{"formula": "Pb3CdS2Se2", "sg": "R-3m", "case": "(11-20) facet, 6.2 Å film", "xc": "HISS+SOC", "calculated band gap E_g [eV]": 0.7}
{"formula": "Ca5Ge3O11", "sg": "P-1", "xc": "r2SCAN+D3(BJ)", "formation enthalpy [eV atom⁻¹]": -2.8}
{"formula": "BeZnS2", "sg": "P-4m2", "case": "P substituting for S, 1 in 16", "xc": "HLE16", "net spin magnetic moment per cell [Bohr magnetons]": 0.999, "largest local spin magnetic moment μ_spin [Bohr magnetons]": 0.362}
{"formula": "MgNb2Rh3", "sg": "P4/mmm", "case": "(101) surface, 11.2 Å film", "xc": "DFT-HSE06", "calculated band gap E_g [eV]": 0.0}